Simulation summary

Formula & Symmetry & experimental value & Theory & Remark & Formation energy [eV atom⁻¹] \\
\hline
Pt$_{3}$La$_{4}$O$_{8}$ & I4/mmm & - & PBEsol & - & -2.22 \\
Al$_{3}$PdTi$_{2}$ & R-3m & - & r2SCAN+D3(BJ) & - & -0.62 \\
AgSbSn$_{2}$ & P4/mmm & - & SCAN+rVV10 & - & 0.19 \\
Al$_{2}$In$_{4}$PAs$_{5}$ & P3m1 & - & PBEsol & - & -0.25 \\
CaRu2BGe2 & P4/mmm & - & HSE06 & doubtful: it includes the strain energy of another functional's geometry & -0.55 \\
CrSc$_{2}$S$_{4}$ & C2/m & - & HSE06 & - & -1.82 \\
HfMoSi4C6 & Pmm2 & - & HSE06 & - & -0.03 \\
La2AlPb & Amm2 & - & MACE-MPA-0 (machine-learned potential) & - & -0.49 \\
Al$_{4}$ScY$_{3}$Ge$_{4}$ & Cm & - & PBEsol & - & -0.70 \\
Y$_{2}$BaS$_{3}$ & P-3m1 & - & SevenNet-l3i5 (machine-learned potential) & - & -2.01 \\
Rb2LiZrOF5 & I4mm & - & HSE06 & - & -3.27 \\
In$_{2}$LiIr & Fm-3m & - & r2SCAN & - & -0.40 \\
MgBaS$_{2}$ & Pmmn & - & vdW-DF3-opt1 & - & -1.95 \\
GePb$_{8}$C & R3m & - & HSE06 & - & 0.67 \\
ordered K$_{0.25}$Rb$_{0.75}$ClF & Amm2 & - & HSE06 & - & -1.85 \\
IrCo3Al4 & P4/mmm & - & PET-OMat-S (machine-learned potential) & - & -0.69 \\
InGaS$_{3}$ & Cmc2$_{1}$ & - & rVV10 & - & -0.73 \\
KAuTe & F-43m & - & LDA & - & -0.40 \\
chalcopyrite copper indium selenide & - & formation enthalpy = -200 kJ/mol & LDA & - & -0.40 \\
Al$_{2}$Bi$_{2}$BaO$_{7}$ & R32 & - & PBEsol & - & -2.26 \\
PtV$_{5}$ & Cmmm & - & LDA & doubtful: it includes the strain energy of another functional's geometry & -0.27 \\
Cd$_{2}$SnTe$_{3}$ & Ama2 & - & PET-OMat-S (machine-learned potential) & - & -0.29 \\
SrCuZn & P4/nmm & - & PET-MAD-S 1.6 (machine-learned potential) & - & -0.14 \\
NiCu3Al4 & P4/mmm & - & optB86b-vdW & - & -0.30 \\
Au$_{3}$As & Pm-3m & - & WC & - & 0.51 \\
AlWTaTi & F-43m & - & PBEsol & - & -0.17 \\
MoSr$_{3}$O$_{6}$ & C2/m & - & LDA & doubtful: it includes the strain energy of another functional's geometry & -2.98 \\
ordered RbCd$_{0.5}$Zn$_{0.5}$Sb & P-6m2 & - & LDA & - & -0.36 \\
V2C & P-31m & V2C (phase not stated): formation enthalpy = -35.4 kcal/mol, or -0.512 eV/atom (298 K) & PBEsol & - & -0.55 \\
Cu$_{2}$Ag & P6$_{3}$/mmc & - & PBEsol & - & 0.12 \\
CdSiF$_{6}$ & R-3 & - & PET-MAD-S 1.6+D3(BJ) (machine-learned potential) & - & -3.11 \\
RuSn$_{4}$P$_{4}$ & P1 & - & PET-MAD-S 1.6 (machine-learned potential) & - & -0.23 \\